Simulation summary

Formula; Case; Method; Remark; Change in s-orbital occupation in the atomic sphere relative to the same atom in the defect-free structure
a-InGaZnO4 cooled at a rate of 3 × 10¹² K/s; "In atom (with a share of the trapped electrons; neighbours O at 2.10, 2.19, 2.22 and 2.27 Å; nearest metal Ga at 2.71 Å; 1.64 Å from the defect) at an O vacancy holding one H (charge -1; as H on metal; the missing O was bonded to 1 In and 2 Ga; nearest metals Ga at 1.6 Å, In at 1.6 Å, Ga at 2.2 Å, In at 3.1 Å and Ga at 3.6 Å)"; r²SCAN; "a learned potential made the glass; metals trap two of the electrons, and in HSE06 such forms are almost never as stable as charge +1"; 0.11